Calculated properties

With AM05, we obtain for Mg2CdSc6In3 in C2/m a density of states N(E) averaged over approximately E_F ± 0.4 eV of 0.922 states/eV per atom. With DFT-r2SCAN, we obtain for Li2Ba2ZrS5 in C2/m an enthalpy of formation of -2.0 eV atom⁻¹. Calculations on LuSb2O4Cl in P4/mmm (under biaxial strain of +0.8% in the (100) plane) with LC-ωPBE yield a calculated min. direct gap of 7.025 eV. Calculations on F in P6_3/m (under 4 GPa) with CHGNet 0.3.0+D3(BJ) (machine-learned potential) (remark: doubtful: it relaxed to a cell whose proportions differ from the given one's by over 8%) yield a lowest Γ-point phonon frequency excluding acoustic modes (imaginary reported as negative) of 46.06 cm⁻¹.